Formula; Space group; Case; Method; Calculated direct band gap [eV]; lab value
rutile TiO2; P42/mnm; +0.75% biaxial strain in the (001) plane; DFT (r2SCAN); 2.217; unstrained TiO2 (rutile, P42/mnm): smallest direct gap = 3.2 eV